formula & symmetry & system & theory & remark & result \\
\hline
the reaction CCCC* → 2 C2* on Al-terminated θ-CuAl2(001) & - & - & r2SCAN+rVV10//rev-vdW-DF2 & not checked against measurements & ΔE of reaction with adsorbates at infinite separation 0.17 eV \\
reaction Ni(Me-amd)* → Ni* + Me-amd* on Al/Ni-terminated NiAl(110) precovered with 4.3 CN per nm² & - & 0.94 nm² cell, Me-amd: N,N'-dimethylacetamidinate & RPBE//rev-vdW-DF2 & this method puts whole depositions too far uphill; the surface itself rearranges; the layer rearranges into a higher form than its reference, and a lower one may exist; the search may have missed a lower arrangement of the layer & ΔE of reaction with adsorbates at infinite separation -0.60 eV \\
the gas-phase reaction RhH(PF3)4 → RhH(PF3)3 + PF3 & - & - & a collision-limit estimate on ωB97M-V//PBE0-D3(BJ) with Lindemann falloff & not checked against measurements & decadic logarithm of the maximum rate coefficient in s⁻¹ at 300 °C in 100 Pa of N₂ 6.6 \\
silicon & - & Tc in an interstitial position, charge 0, spin 1/2, about D2d symmetry, nucleus: Si with 4 Si at 2.36 Å, 5.93 Å from the atom with the most spin, mean of 8 alike & DD-PBE0 on HSE06 geometries & sensitive to the k-mesh & atomic spin population (Voronoi partitioning) 0.007 electrons \\
gaseous ReH3 & - & name: rhenium trihydride & CCSD(T)//ωB97X-D3(BJ) & not checked against measurements; a ground state's spin is unsure; the ion may have a lower form & electron affinity (adiabatic) 1.36 eV \\
gaseous SiF2(OiPr) & - & name: difluoro(isopropoxo)silicon & binary-encounter-Bethe (BEB) theory on Hartree-Fock orbitals with an ωB97M-V threshold & not checked against measurements & peak total electron-impact ionisation cross-section 12.8 Å²; electron kinetic energy at the ionisation cross-section peak (E_peak) 90 eV \\
decomposition of surface-bound CH₃N(C)CH₂ to surface-bound CH₃N(C)CH and hydrogen adatom on Rh(111) & - & - & r2SCAN+rVV10//rev-vdW-DF2 & not checked against measurements; the slab's lower magnetic state isn't used & ΔE of reaction with adsorbates at infinite separation 0.16 eV \\
monoclinic HfO2 & P21/c & C on O's site next to F on O's site, charge +2, spin 1/2, on the O site with 3 Hf at a mean 2.08 Å and the O site with 3 Hf at a mean 2.08 Å, about C1 symmetry, nucleus: Hf with 7 O at 2.03 to 2.23 Å, 3.14 Å from the atom with the most spin & HSE06 & the isotropic part lacks core polarization & ¹⁷⁷Hf Fermi contact hyperfine interaction 28.1 MHz; dipolar ¹⁷⁷Hf hyperfine coupling constant T (A∥ = a_iso + 2T) 1.97 MHz \\
monoclinic arsenic(III) telluride & - & In atom occupying an As lattice site, at the 4i position with 6 Te nearest neighbours, average bond length 2.87 Å, with elemental reservoirs & r2SCAN+rVV10 with HSE06 band edges & not checked against measurements & defect formation energy with E_F halfway between the VBM and CBM -0.83 eV; ground-state defect charge for E_F − E_V = E_g/2 0.00 e \\
gallium(III) arsenide & F4̄3m, cubic & interstitial Cu at the Ga core of the 90° Shockley partial, Burgers vector 1/6⟨112⟩, line along ⟨110⟩, glide plane (111), core structure: glide set, with the double-period reconstruction, one defect per 16.0 Å of line & dielectric-dependent r2SCAN hybrid on r2SCAN geometries & the same calculation in r2SCAN missed its lab check in Si; includes the potential of a charged line, which depends on the cell & defect–dislocation interaction energy at defect charge q = +1, with attraction counted as positive 0.97 eV \\
Rb–Hf pair (neutral atoms, isolated) & - & lowest-energy electronic solution found, vs. two non-interacting atoms & scalar-relativistic MP2 & not checked against measurements; lacks spin-orbit coupling, which matters here & interatomic potential at 1.1 Å 143.9 eV; interatomic potential at 1.2 Å 95.51 eV; interatomic potential at 1.3 Å 64.64 eV; interatomic potential at 1.4 Å 44.19 eV; interatomic potential at 1.5 Å 30.54 eV; interatomic potential at 1.6 Å 21.21 eV \\
gaseous GaF3(thf) & - & thf: tetrahydrofuran & PBE0-D3(BJ) & - & shortest Ga-F bond length (center to ligand) 1.740 angstrom; longest Ga–F distance from central atom to ligand 1.750 angstrom; interatomic distance between the central gallium atom and the oxygen atom of the ligand 1.978 angstrom; IAO atomic charge at the Ga center 1.48 e; QTAIM charge on the central Ga 2.10 e \\
Sc–Pt pair (neutral atoms, isolated) & - & lowest state identified, spin-unrestricted SCF & scalar-relativistic r2SCAN & - & number of unpaired electrons (n_α − n_β) at r = 1.3 Å 1; number of unpaired electrons (n_α − n_β) at r = 1.4 Å 1; number of unpaired electrons (n_α − n_β) at r = 1.5 Å 1; number of unpaired electrons (n_α − n_β) at r = 1.6 Å 1; number of unpaired electrons (n_α − n_β) at r = 1.8 Å 1; number of unpaired electrons (n_α − n_β) at r = 2 Å 1 \\
vacant N site close to the coherent, pseudomorphic Al₀.₂₅Ga₀.₇₅N/GaN(0001) interface & - & 6.2 Å into the GaN from interface 2 (N-face (0001̄) GaN against Al₀.₂₅Ga₀.₇₅N), site bonded to 4 Ga & TASK & one site in one model; shallow levels aren't counted & q(E_F = E_VBM), GaN 1 e; charge state with the lowest formation energy for E_F at the CBM of GaN -1 e \\
hydrolytic cleavage of the silicon–oxygen bond of the SiO₂ model compound Si(OH)₃-OSi(OH)₃ facilitated by aqueous H₃PO₄ & - & extra explicit waters: 3, etchant: 1 M, mechanism: associative & LC-ωPBE-D3(BJ)/SMD//B3LYP-D4 & this method missed its lab check; a lower path may exist & Gibbs free energy of activation ΔG‡ at 25 °C for the greatest climb from the reactants or any previously reached minimum 90.0 kJ/mol; lg(k/s⁻¹) per bond from Eyring theory at 25 °C and c(etchant) = 1 mol/L -3.0 \\
Si-Si bond oxidation by peracetic acid in water (Si cluster model SiH₂(OH)-SiH₃) & - & reactants plus 3 explicit H2O, etchant conc. 1 M, multistep oxidative route & ωB97M-V/SMD//B3LYP-D4 & this method missed its lab check; in ωB97M-V/SMD it lies below a neighboring minimum, so is no barrier from that side & relative Gibbs free energy of TS1 (Si-O bond forming and 2 H transfers, 25 °C, separated reactants set to zero) 66.8 kJ/mol \\
the reaction Ru(PhEt)(chd)* → Ru(chd)* + PhEt* on Ru(0001) & - & PhEt: ethylbenzene, chd: 1,3-cyclohexadiene & r2SCAN+rVV10//rev-vdW-DF2 & the same calculation in rev-vdW-DF2 missed its lab check; the path may rise further; only an estimate, as no saddle converged & forward activation barrier from the adsorbed reactant 1.47 eV; apparent activation barrier, referenced to the gas-phase reactant -0.92 eV \\
C14 Be₂Re & - & r2SCAN-relaxed structure & HSE06 + Boltzmann transport with a constant mean free path & not checked against measurements & transverse orbital magnetoresistance ratio averaged over three axes for field times mean free path of 100 T nm 1.2 %; transverse orbital magnetoresistance ratio averaged over three axes for field times mean free path of 1000 T nm 38 %; orbital Δρ/ρ (B ∥ I, three-axis average, Bℓ = 100 T nm) 0.63 %; orbital Δρ/ρ (B ∥ I, three-axis average, Bℓ = 1000 T nm) 14 % \\
an O vacancy in amorphous InGaZnO4 & - & - & HISS & a learned potential made the glass; not checked against measurements & σ[ε(+2/0)] over samples, each charge at its lowest-energy site 0.11 eV \\
anatase polymorph of TiO₂ with 1 Mg and 2 Sb incorporated substitutionally at Ti sites for every 8 formula units & - & lowest-energy config. found, stress = 0, SG P2, ideal anatase axes, a ≤ b, single domain, const. strain, T = 0 K & PBEsol & the same calculation in r2SCAN+rVV10 missed its lab check & static relative permittivity ε_r (lowest principal value) 17.0; middle eigenvalue of ε_static 28.1; maximum static dielectric eigenvalue ε_max 37.1 \\
HfCl₄/α-cristobalite SiO₂(101) with 4.9 Si–CH₃ nm⁻² & - & molecular adsorption, coverage 0.61 nm⁻² & RPA+rSE@PBEsol//r2SCAN+rVV10 & not checked against measurements & adsorption energy E_ads (negative = exothermic) -0.32 eV \\
O-deficient site (V_O) with added N close to the a-Al₂O₃/a-SiO₂ interface & - & a-Al₂O₃ side of interface 1, d = 0.6 Å & HISS & one site in one model; a lower structure may be missing; not checked against measurements & energy gain on capture of a free N atom (positive if bound), Fermi level at the centre of the a-Al₂O₃ gap 4.57 eV \\
reaction (Cp)* → cyclo[CCHCHCHCH]* + H* on Si-terminated CoSi2(111) precovered with 16.1 Si per nm² & - & surface cell area 1.12 nm² & optB88-vdW//rev-vdW-DF2 & not checked against measurements & ΔE of reaction with adsorbates at infinite separation 0.29 eV \\
N impurity replacing O at the 180° DW on (010) in the polar o-phase (Pca2_1) of Hf₀.₅Zr₀.₅O₂ & - & with the tetragonal pattern reversed and the polar layers in register, which is locally Pbca, cations ordered in planes that alternate along c, at +1% biaxial strain across the polar axis, charge -1, defect at (0.25, 0.75, 0.25) of the non-polar parent's cell, 3-fold O site, one defect per 53 Å² of wall, wall moving with oxygen crossing the cation plane & HSE06 on r2SCAN+rVV10 geometries & not checked against measurements & intrinsic domain-wall motion barrier (no defect) for the same wall area 0.897 eV \\